Computed values

Compound; Case; Method; Remark; Difference of the Hf 4f binding energy from that of gaseous HfF4 (the solid's counted from the Fermi level, and the gas's from the vacuum level) [eV]
pair of Pt(111) electrodes separated by amorphous HfO2; "Hf atom (bonded to 6 O at 2.04 to 2.50 Å and 1 N at 2.22 Å; bonded to the added N; 3.0 Å into the amorphous HfO2 from the electrode's outer plane) at interstitial N (0.9 Å outside the electrode's outer plane) in a stack"; r²SCAN ΔSCF; "atoms' shifts narrowly missed their lab check; one small model of the interface; the stack has a lower, rebuilt form; the oxide's binding energies are probably too high"; -9.60
amorphous HfO2 between TiN(001) electrodes; "Hf atom (bonded to 6 O at 1.95 to 2.50 Å and 1 N at 2.31 Å; bonded to the added O; 2.4 Å into the amorphous HfO2 from the electrode's outer plane) at interstitial O (1.9 Å into the amorphous HfO2 from the electrode's outer plane) in a stack"; PBEsol ΔSCF on r²SCAN geometries; "atoms' shifts narrowly missed their lab check; one small model of the interface; the stack has a lower, rebuilt form; includes a wider rearrangement of the stack; atoms move off their sites; a final state screened by an electron from the metal, up to 1 eV under the poorly screened one; the oxide's binding energies are probably too high"; -8.38